Computed values

| Crystal | Space group | Theory | Result |
|---|---|---|---|
| tetragonal Li3VS4 | I-42m | time-dependent LDA | main peak position of the TDDFT energy-loss function 18.4 eV |
| BrF3 | Cmc21 | r²SCAN | ρ_calc 3.55 g/cm3; ΔE vs. competing phases -27 meV per atom; cohesive energy per atom 1.91 eV per atom |
| hexagonal YAlSi | P-6m2 | GGA-PBEsol | line resistivity at 8 nm linewidth and 300 K (square cross-section) 83.6 uOhm cm |
| trigonal Pb2InSe2Cl | P3m1 | r2SCAN+rVV10 | volume per atom 29.8 Å^3/atom |